Computed values

Mg$_{3}$Y$_{3}$Au$_{2}$Al in P31m, Ca replacing Mg, 1 in 9
functional: DFT (r2SCAN)
remark: doubtful: the k-mesh, or the interpolation on it, may be too coarse
a: 7.855 Å
unit-cell parameter c: 3.966 Å

Ag$_{2}$In$_{2}$SeTe$_{3}$ in C2, Sn replacing In, 1 in 8
functional: hybrid DFT (HSE06)
calculated largest eigenvalue gap in the neighborhood of the Fermi level: 0.488 eV
calculated occupied-unoccupied gap: 0.000 eV

Hf$_{5}$Si$_{3}$ in P6$_{3}$/mcm, In replacing Hf (15-fold site), 1 in 20
functional: hybrid DFT (HSE06)
energy of substitution: 2.25 eV

Ca2Al2O5 in Ima2, Sr substituting for Ca, 1 in 8
functional: DFT-PBEsol
energy of substitution: 0.48 eV

TiSn$_{3}$S$_{7}$Se in R3m, Bi replacing Sn, 1 in 6
functional: DFT-PBEsol
remark: doubtful
calculated largest eigenvalue gap in the neighborhood of the Fermi level: 0.237 eV

Sr$_{2}$AuBi, slab cut parallel to the (110) plane, about 8 Å thick, with As for the outermost Bi
functional: optB88-vdW
ionization energy: 3.16 eV

Ba$_{2}$Ag in P$\bar{3}$m1, (10$\bar{1}$0) face, 12.3 Å film
functional: TM
remark: doubtful
electronic density of states near the Fermi level (within about 0.2 eV): 1.072 states/eV per atom

Hf$_{2}$RhZn in P4/mmm
functional: hybrid DFT (HSE06)
electronic density of states near the Fermi level (within about 0.2 eV): 0.411 states/eV per atom
⟨v$_{F}$⟩: 5.593 10⁵ m/s